Relaxed structures from a DFT study of O on As's site at the As core of the 90° Shockley partial in AlAs (F-43m)

They can include metastable forms and reference structures, such as a clean host or a free molecule. Learned potentials proposed many of the starting structures, and made any amorphous part.

The defect in the dipole's cell (Al288As287O, net moment 1 μB), relaxed in r2SCAN:
576
Lattice="19.6482 -19.728 0.0167 22.0094 19.728 -0.0284 0 0 16.0645" pbc="T T T"
As 20.441 -16.854 0.035
Al 22.737 -16.022 0.03
As 15.682 -13.561 0.029
As 22.636 -13.56 0.015
Al 18.005 -12.736 0.024
As 10.99 -10.285 0.031
As 17.977 -10.27 0.014
Al 20.3 -9.45 0.006
Al 13.323 -9.444 0.009
Al 8.618 -6.133 0.025
As 8.533 -3.665 0.027
Al 3.812 -2.87 0.029
As 38.141 -0.419 0.045
Al 1.097 0.416 0.042
As 35.495 2.841 0.043
Al 37.808 3.704 0.018
As 30.666 6.074 0.033
As 16.737 6.204 -0.006
As 23.639 6.17 -0.011
Al 32.994 6.948 0.018
Al 19.043 7.009 -0.011
Al 25.976 6.976 -0.002
As 26.005 9.443 0.001
As 19.057 9.462 0.001
Al 14.444 10.267 0.016
Al 21.363 10.286 -0.004
Al 28.337 10.259 0.018
As 21.316 12.746 0.003
As 28.308 12.733 0.005
Al 16.687 13.553 0.025
Al 23.627 13.564 0
As 23.509 16.024 -0.001
Al 18.838 16.856 0.024
As 36.214 -3.721 0.072
Al 31.787 -2.643 0.078
O 31.902 -0.769 0.09
As 3.443 -0.421 0.092
Al 7.991 0.428 0.065
Al 35.773 0.38 0.109
Al 30.665 3.581 0.076
As 14.401 12.719 0.06
Al 14.083 0.638 0.155
Al 11.524 0.642 1.535
Al 31.757 0.049 1.818
As 12.252 -3.602 1.875
As 29.167 -0.511 1.87
Al 24.419 0.418 1.914
As 10.966 2.983 1.934
As 16.985 -16.839 2.05
Al 19.294 -16.014 2.043
As 19.178 -13.555 2.029
As 26.068 -13.517 1.993
Al 14.485 -12.766 2.038
Al 21.487 -12.734 2.021
As 14.479 -10.281 2.025
As 21.454 -10.273 2.011
As 28.339 -10.259 1.985
Al 30.651 -9.488 1.991
Al 9.829 -9.425 2.043
Al 16.814 -9.45 2.024
Al 23.76 -9.442 2.005
As 30.628 -7.054 1.985
As 16.858 -6.977 2.021
As 23.795 -6.985 1.995
As 9.838 -6.925 2.033
Al 19.198 -6.159 2.009
Al 26.107 -6.174 1.986
Al 12.188 -6.092 1.963
Al 32.87 -6.137 2.046
As 5.035 -3.676 2.043
As 19.338 -3.693 2.008
As 26.223 -3.717 1.971
Al 21.683 -2.857 1.988
Al 28.536 -2.907 1.961
Al 14.683 -2.848 1.979
As 22.048 -0.408 1.97
Al 17.512 0.428 2
Al 39.31 0.432 2.017
As 31.871 2.594 2.016
As 4.235 2.87 2.017
As 17.754 2.883 1.993
As 24.707 2.871 1.971
Al 34.221 3.58 2.029
Al 20.071 3.714 1.99
Al 27.086 3.654 1.975
Al 6.491 3.765 1.978
Al 13.241 3.826 1.996
As 27.153 6.128 1.997
As 34.163 6.079 2.019
As 20.173 6.172 1.997
As 13.293 6.253 1.996
Al 29.509 6.913 2.048
Al 8.712 7.03 1.954
Al 15.601 7.019 2.004
Al 22.489 7.001 1.997
As 29.522 9.411 2.025
As 15.601 9.463 2.014
As 22.52 9.463 2.005
Al 17.9 10.278 2.007
Al 24.842 10.284 2.008
As 17.853 12.73 2.017
As 24.81 12.75 2.01
Al 20.146 13.561 2.011
Al 27.134 13.582 2.015
As 20.025 16.017 2.012
Al 22.315 16.851 2.005
As 21.987 19.305 2.011
As 32.77 -3.651 2.11
Al 7.36 -2.798 2.07
Al 35.048 -2.84 2.066
As 15.19 -0.419 2.051
As 34.472 -0.436 2.067
Al 4.653 0.424 2.07
As 7.051 -0.342 2.184
As 11.815 -0.414 3.748
Al 27.895 0.361 3.799
Al 11.183 -2.801 3.943
As 25.528 -0.424 3.914
As 20.447 -16.853 4.05
Al 22.745 -16.025 4.045
As 15.691 -13.557 4.042
As 22.632 -13.567 4.029
Al 18.013 -12.734 4.036
Al 24.927 -12.737 4.018
As 10.992 -10.297 4.044
As 17.986 -10.271 4.027
As 24.886 -10.286 4.011
Al 27.187 -9.484 3.998
Al 13.315 -9.418 4.026
Al 20.307 -9.449 4.019
As 20.351 -6.987 4.01
As 27.186 -7.048 3.998
As 13.338 -6.923 4.004
Al 29.497 -6.316 4.004
Al 22.669 -6.154 4.001
Al 15.696 -6.127 4.024
Al 8.68 -6.03 4.046
As 29.502 -3.907 3.97
As 15.8 -3.652 4.028
As 22.81 -3.694 3.989
As 36.243 -3.723 4.026
Al 3.79 -2.879 4.043
Al 18.189 -2.852 4.009
Al 25.137 -2.867 3.97
As 3.451 -0.424 4.033
As 18.553 -0.402 4.045
As 38.165 -0.406 4
Al 1.123 0.42 4.026
Al 20.919 0.427 3.992
Al 35.797 0.421 3.952
As 28.258 2.8 3.983
As 14.33 2.886 3.974
As 21.209 2.881 3.991
As 35.476 2.873 4.042
As 7.563 3.016 4.012
Al 16.631 3.713 4.003
Al 23.549 3.707 3.978
Al 37.802 3.709 4.023
Al 9.852 3.809 3.987
As 30.688 5.986 4.04
As 9.858 6.249 3.958
As 16.719 6.17 4.006
As 23.651 6.172 3.997
Al 32.995 6.932 4.026
Al 12.154 7.044 4.002
Al 19.027 6.991 4.005
Al 25.989 6.985 3.999
As 19.047 9.447 4.01
As 12.145 9.479 3.997
As 26.025 9.461 4.01
Al 14.443 10.286 4.006
Al 21.353 10.277 4.012
Al 28.361 10.293 4.022
As 14.401 12.738 4.011
As 21.308 12.736 4.016
As 28.359 12.787 4.017
Al 16.693 13.552 4.016
Al 23.617 13.557 4.016
As 23.494 16.016 4.014
Al 18.858 16.867 4.009
As 8.705 -3.507 4.053
Al 14.095 0.425 4.07
Al 30.7 3.446 4.058
Al 31.704 -2.986 4.248
Al 8.035 0.615 4.293
As 31.288 -0.586 4.686
Al 10.349 0.615 5.416
As 28.989 -0.614 5.742
Al 24.414 0.429 5.931
As 10.986 2.943 5.949
As 19.172 -13.563 6.048
As 26.061 -13.523 6.041
Al 14.516 -12.729 6.049
Al 21.482 -12.742 6.04
As 14.495 -10.256 6.031
As 21.447 -10.281 6.03
As 28.336 -10.269 6.008
Al 23.752 -9.452 6.017
Al 30.643 -9.488 6.029
Al 9.83 -9.426 6.048
Al 16.827 -9.44 6.032
As 30.64 -7.055 6.03
As 16.87 -6.974 6.019
As 23.779 -6.997 6.013
As 9.839 -6.927 6.048
Al 19.206 -6.155 6.015
Al 26.089 -6.199 6.005
Al 12.186 -6.077 6.03
As 5.003 -3.714 6.043
As 19.347 -3.694 6.003
As 26.179 -3.748 5.993
As 12.248 -3.582 6.033
Al 28.496 -3.015 5.965
Al 21.691 -2.857 5.992
Al 7.312 -2.82 6.048
As 34.879 -0.466 6.007
As 22.068 -0.41 5.978
Al 39.326 0.427 6.003
As 4.215 2.871 6.045
As 17.75 2.879 6.009
As 24.702 2.88 5.984
Al 20.07 3.706 5.999
Al 27.069 3.675 5.97
Al 6.483 3.757 6.047
Al 13.268 3.752 5.99
As 27.149 6.142 6.005
As 13.29 6.2 5.991
As 20.172 6.168 6.01
As 34.203 6.151 6.042
Al 29.508 6.915 6.022
Al 8.71 7.017 5.981
Al 15.588 7.012 6.009
Al 22.491 6.991 6.006
As 29.522 9.412 6.024
As 15.591 9.463 6.013
As 22.515 9.454 6.018
Al 17.897 10.267 6.014
Al 24.838 10.269 6.018
As 17.853 12.717 6.013
As 24.796 12.732 6.022
Al 20.144 13.562 6.021
Al 27.119 13.554 6.022
As 20.024 16.022 6.017
Al 22.317 16.855 6.023
As 22.025 19.316 6.018
As 16.967 -16.847 6.065
Al 19.283 -16.024 6.059
Al 32.941 -6.279 6.084
Al 35.137 -2.925 6.054
Al 14.662 -2.798 6.059
As 6.745 -0.417 6.121
Al 4.468 0.409 6.088
Al 17.389 0.431 6.059
Al 34.291 3.682 6.07
As 32.92 -3.853 6.156
As 15.006 -0.349 6.187
As 31.971 2.787 6.155
Al 32.624 0.397 6.456
As 10.214 -0.413 7.698
Al 27.967 0.406 7.843
Al 10.831 -2.797 7.946
As 25.571 -0.416 7.912
As 22.632 -13.563 8.05
Al 24.918 -12.7 8.036
As 17.979 -10.269 8.045
As 24.894 -10.251 8.028
Al 27.203 -9.45 8.015
Al 13.325 -9.437 8.042
Al 20.301 -9.448 8.037
As 13.368 -6.96 8.016
As 20.339 -6.984 8.029
As 27.225 -6.998 8.015
Al 15.717 -6.151 8.03
Al 22.659 -6.155 8.019
Al 29.536 -6.212 8.03
As 29.606 -3.751 8.016
As 36.274 -3.789 8.047
As 15.855 -3.69 8.019
As 22.795 -3.691 8.007
Al 18.217 -2.864 8.015
Al 25.122 -2.859 7.987
As 18.604 -0.42 8.001
As 38.279 -0.43 8.042
Al 20.93 0.429 7.976
Al 35.972 0.396 7.984
As 28.257 2.848 7.975
As 7.629 2.874 8.022
As 21.209 2.882 8.005
As 14.411 3.025 8.011
Al 23.546 3.709 7.994
Al 9.878 3.773 7.96
Al 16.692 3.784 8.017
As 9.852 6.214 7.979
As 16.748 6.228 8.02
As 23.645 6.169 8.015
Al 12.156 6.995 8.002
Al 19.05 7.021 8.02
Al 25.982 6.972 8.018
Al 32.997 6.957 8.047
As 12.152 9.429 8.005
As 26.004 9.438 8.029
As 19.055 9.473 8.028
Al 14.453 10.23 8.043
Al 28.339 10.241 8.038
Al 21.362 10.289 8.027
As 21.31 12.748 8.034
As 28.302 12.716 8.033
Al 16.713 13.496 8.034
Al 23.622 13.563 8.033
As 23.502 16.022 8.034
Al 18.88 16.834 8.042
As 20.433 -16.857 8.073
Al 22.729 -16.026 8.066
As 15.684 -13.559 8.063
Al 18.008 -12.735 8.057
As 10.991 -10.278 8.065
Al 8.608 -6.143 8.059
As 8.514 -3.682 8.063
Al 3.805 -2.875 8.064
As 3.438 -0.425 8.136
Al 1.099 0.413 8.094
Al 7.921 0.399 8.09
As 35.483 2.833 8.079
Al 30.654 3.612 8.097
Al 37.804 3.706 8.056
As 30.663 6.095 8.06
As 14.425 12.668 8.082
Al 31.924 -3.021 8.217
Al 13.982 0.626 8.277
As 32.487 -0.627 8.759
Al 11.656 0.612 9.387
As 12.261 -3.584 9.894
As 34.751 -0.615 9.867
As 28.832 -0.477 9.923
Al 24.383 0.428 9.927
As 26.063 -13.53 10.026
As 21.447 -10.279 10.044
As 28.331 -10.276 10.017
Al 30.645 -9.522 10.024
Al 23.753 -9.448 10.038
As 30.635 -7.095 10.023
As 23.781 -6.991 10.027
Al 19.192 -6.16 10.038
Al 26.091 -6.183 10.017
Al 12.19 -6.073 9.992
As 19.329 -3.695 10.034
As 26.188 -3.722 10.001
Al 21.671 -2.857 10.01
Al 28.497 -2.937 10.008
Al 14.704 -2.818 10.009
As 22.029 -0.407 9.991
Al 17.565 0.422 10.039
As 10.974 2.936 9.954
As 17.775 2.885 10.021
As 24.702 2.876 10.001
Al 20.083 3.716 10.021
Al 27.075 3.669 10.006
Al 6.485 3.751 10.005
Al 13.235 3.81 9.992
As 27.148 6.138 10.029
As 13.297 6.242 10.026
As 20.179 6.177 10.028
Al 8.707 7.015 9.983
Al 15.602 7.012 10.036
Al 22.495 7 10.027
As 22.518 9.463 10.037
Al 17.902 10.269 10.045
Al 24.841 10.279 10.039
As 24.804 12.746 10.044
Al 27.13 13.574 10.044
Al 22.315 16.848 10.048
As 16.975 -16.847 10.09
Al 19.288 -16.021 10.083
As 19.172 -13.562 10.065
Al 14.477 -12.772 10.07
Al 21.482 -12.74 10.056
As 14.475 -10.286 10.057
Al 16.81 -9.454 10.054
Al 9.831 -9.42 10.077
As 16.855 -6.981 10.05
As 9.842 -6.922 10.064
Al 32.927 -6.315 10.132
As 5.026 -3.686 10.077
Al 35.14 -3.044 10.072
Al 7.35 -2.805 10.105
As 15.29 -0.421 10.074
Al 4.636 0.416 10.12
Al 39.3 0.426 10.081
As 4.227 2.863 10.051
Al 34.198 3.571 10.079
As 34.15 6.071 10.053
Al 29.501 6.925 10.082
As 29.521 9.418 10.058
As 15.603 9.454 10.058
As 17.854 12.72 10.059
Al 20.147 13.555 10.05
As 20.026 16.012 10.057
As 21.981 19.303 10.072
As 7.021 -0.354 10.233
As 31.765 2.773 10.171
As 32.885 -3.89 10.251
Al 31.065 0.406 10.444
As 11.808 -0.395 11.7
Al 27.688 0.41 11.881
Al 24.924 -12.745 12.049
As 24.878 -10.295 12.043
Al 27.179 -9.497 12.028
As 27.17 -7.062 12.026
As 20.336 -6.996 12.042
As 13.337 -6.924 12.031
Al 29.484 -6.349 12.025
Al 22.651 -6.163 12.032
As 29.467 -3.939 11.997
As 22.773 -3.703 12.019
Al 18.192 -2.853 12.042
Al 25.09 -2.879 12.001
Al 11.199 -2.77 11.959
As 25.389 -0.425 11.977
As 38.059 -0.424 12.029
Al 14.098 0.405 12.03
Al 20.943 0.426 12.041
Al 35.656 0.397 12.049
As 28.21 2.825 12.042
As 14.331 2.875 11.983
As 21.213 2.881 12.029
As 7.567 3.006 12.038
Al 16.629 3.706 12.019
Al 23.549 3.707 12.019
Al 9.857 3.8 11.97
As 9.856 6.24 11.986
As 16.722 6.164 12.04
As 23.652 6.172 12.032
Al 12.152 7.031 12.025
Al 19.027 6.99 12.038
Al 25.988 6.986 12.04
As 12.146 9.463 12.034
As 26.025 9.461 12.045
Al 21.353 10.276 12.048
As 28.361 12.791 12.048
As 20.448 -16.858 12.087
Al 22.746 -16.03 12.08
As 15.67 -13.579 12.076
As 22.628 -13.573 12.064
Al 17.997 -12.75 12.07
As 10.99 -10.298 12.079
As 17.974 -10.284 12.059
Al 20.296 -9.46 12.052
Al 13.313 -9.419 12.058
Al 15.696 -6.132 12.057
Al 8.684 -6.025 12.074
As 36.258 -3.759 12.115
As 15.806 -3.66 12.058
As 8.716 -3.504 12.078
Al 3.788 -2.881 12.08
As 3.448 -0.425 12.096
As 18.595 -0.408 12.089
Al 1.109 0.414 12.091
As 35.436 2.843 12.082
Al 37.782 3.684 12.06
As 30.655 6.055 12.122
Al 32.989 6.931 12.071
As 19.045 9.448 12.053
Al 14.453 10.241 12.075
Al 28.359 10.299 12.056
As 14.423 12.679 12.128
As 21.305 12.736 12.059
Al 16.703 13.516 12.077
Al 23.615 13.556 12.053
As 23.489 16.016 12.058
Al 18.857 16.856 12.058
Al 31.681 -3.065 12.229
Al 30.633 3.553 12.203
Al 8.049 0.608 12.315
As 31.14 -0.662 12.725
Al 10.389 0.627 13.387
As 28.853 -0.641 13.747
As 28.337 -10.268 14.039
Al 23.744 -9.461 14.048
As 23.762 -7.008 14.043
Al 26.07 -6.217 14.034
As 26.124 -3.77 14.016
As 19.34 -3.702 14.042
Al 28.429 -3.054 13.985
Al 21.683 -2.864 14.039
As 22.053 -0.416 14.049
Al 24.386 0.432 14.03
As 17.739 2.877 14.038
As 24.686 2.882 14.037
As 10.976 2.955 13.959
Al 20.066 3.703 14.034
Al 27.047 3.678 14.045
Al 13.252 3.755 13.975
As 13.291 6.2 14.022
As 20.17 6.164 14.044
Al 8.714 7.018 14.005
Al 15.592 6.999 14.047
Al 22.489 6.99 14.041
As 16.961 -16.855 14.094
Al 19.279 -16.032 14.089
As 19.164 -13.57 14.08
As 26.066 -13.522 14.072
Al 14.494 -12.756 14.083
Al 21.475 -12.748 14.071
As 14.482 -10.276 14.062
As 21.438 -10.288 14.062
Al 16.817 -9.454 14.066
Al 30.645 -9.489 14.058
Al 9.83 -9.423 14.084
As 30.631 -7.055 14.057
As 16.863 -6.985 14.053
As 9.841 -6.925 14.078
Al 19.2 -6.164 14.051
Al 32.908 -6.224 14.142
Al 12.188 -6.081 14.058
As 5.013 -3.709 14.075
As 12.25 -3.587 14.053
Al 35.101 -2.919 14.111
Al 7.327 -2.824 14.071
Al 14.663 -2.824 14.086
As 34.717 -0.476 14.131
Al 4.505 0.412 14.132
Al 17.411 0.428 14.08
Al 39.223 0.411 14.064
As 4.228 2.872 14.078
Al 34.235 3.617 14.127
Al 6.494 3.759 14.069
As 27.14 6.147 14.055
As 34.177 6.102 14.076
Al 29.487 6.952 14.097
As 15.599 9.447 14.078
As 29.514 9.438 14.071
As 22.517 9.453 14.052
Al 17.898 10.271 14.064
Al 24.839 10.27 14.053
As 17.85 12.725 14.087
As 24.801 12.734 14.055
Al 20.141 13.568 14.066
Al 27.124 13.559 14.053
As 20.01 16.03 14.075
Al 22.305 16.859 14.065
As 21.956 19.315 14.061
As 32.854 -3.767 14.223
As 6.799 -0.414 14.176
As 15.012 -0.368 14.166
As 31.925 2.651 14.232
Al 32.386 0.157 14.631
As 10.355 -0.388 15.731
Al 27.208 -9.441 16.045
As 13.366 -6.965 16.047
As 27.227 -6.988 16.041
Al 29.535 -6.187 16.048
As 22.798 -3.695 16.048
As 29.593 -3.726 16.009
Al 25.127 -2.864 16.037
Al 10.863 -2.813 15.982
As 18.58 -0.424 16.049
As 25.614 -0.427 15.972
Al 20.914 0.426 16.037
Al 28.039 0.356 15.955
As 28.264 2.818 16.02
As 21.197 2.879 16.045
As 14.354 3.036 16.039
Al 23.535 3.711 16.044
Al 9.88 3.792 15.969
Al 16.677 3.76 16.049
As 9.858 6.228 16.012
Al 12.161 7.007 16.031
As 12.152 9.443 16.04
Al 24.922 -12.695 16.065
As 24.899 -10.246 16.058
As 20.34 -6.986 16.064
Al 15.716 -6.159 16.065
Al 22.661 -6.158 16.056
As 15.852 -3.695 16.057
Al 18.217 -2.872 16.055
As 7.639 2.889 16.057
